r2SCAN meta-GGA predicts that the (001) face of TbMoO4F (space group #14) (outermost layer O, subsurface F (out of OF), O (out of OF) and Mo) has an outer atoms move out from slab middle (O) of 0.09 Å.

r2SCAN meta-GGA gives the (110) surface of Ti3Ge (space group I-4) (ending in Ti over Ti and TiGe) an outer atoms move out from slab middle (Ti) of -0.32 Å.

r2SCAN+rVV10 gives the (100) face of Ba2As2S5 (space group #29) (outermost layer S (out of AsS), subsurface As (out of AsS) and S) an outer atoms move out from slab middle (S) of 0.05 Å.

r2SCAN meta-GGA gives the (103) face of SrIr2As2 (space group #139) (outermost layer Ir, subsurface As) an outer atoms move out from slab middle (Ir) of -0.64 Å.

r2SCAN meta-GGA predicts that the (011) face of NbFe6Al5 (space group #71) (outermost layer a half-occupied layer of Al, subsurface Fe, Al, Fe and Al) has an outer atoms move out from slab middle (Al) of -0.09 Å.

r2SCAN+rVV10 predicts that the (100) face of SrPdPtBi2 (space group #11) (outermost layer Bi, subsurface SrPdBi) has an outer atoms move out from slab middle (Bi) of 0.03 Å.

r2SCAN meta-GGA predicts that the (101) face of Cu4Ge (space group #87) (outermost layer Cu, subsurface Cu and Ge) has an outer atoms move out from slab middle (Cu) of -0.24 Å.

r2SCAN meta-GGA predicts that the (001) face of TaMoN (space group #129) (outermost layer N, subsurface Ta) has an outer atoms move out from slab middle (N) of 0.01 Å.

r2SCAN meta-GGA predicts that the (103) face of Ruddlesden-Popper distrontium iridium tetroxide (outermost layer SrO (out of Sr2IrO2), subsurface O, SrIrO (out of Sr2IrO2), O, O, Sr2IrO2, O, O, Sr2IrO2 and O) has an outer atoms move out from slab middle (Sr) of -0.09 Å and an outer atoms move out from slab middle (O) of -0.17 Å.

r2SCAN meta-GGA gives the (010) face of CsUO2(SeO3)Cl (space group #14) (outermost layer Cl, subsurface O, O, USe, 2 O and O) an outer atoms move out from slab middle (Cl) of -0.08 Å.

r2SCAN meta-GGA predicts that the (001) face of Pd5Ge (space group #12) (outermost layer a half-occupied layer of Pd, subsurface Pd and Pd) has an outer atoms move out from slab middle (Pd) of -0.53 Å.

r2SCAN meta-GGA gives the (201) face of BaAuSeF (space group #67) (outermost layer Ba, subsurface Se) an outer atoms move out from slab middle (Ba) of -0.33 Å.

r2SCAN meta-GGA predicts that the (100) surface of Y5Ta2O12 (space group C2/m) (ending in Y over Y and 2 O) has an outer atoms move out from slab middle (Y) of -0.33 Å.

r2SCAN meta-GGA gives the (001) face of Ca2CuFeO3S (space group #129) (outermost layer a half-occupied layer of Cu, subsurface S) an outer atoms move out from slab middle (Cu) of -0.64 Å.

r2SCAN meta-GGA predicts that the (100) face of inverse Heusler Fe2CoSi (space group #216) (outermost layer a half-occupied layer of FeSi, subsurface FeCo) has an outer atoms move out from slab middle (Fe) of -0.04 Å and an outer atoms move out from slab middle (Si) of -0.09 Å.

r2SCAN meta-GGA predicts that the (10-2) face of AlSiO3(OH) (space group #14) (outermost layer O, subsurface O and SiH) has an outer atoms move out from slab middle (O) of 0.03 Å.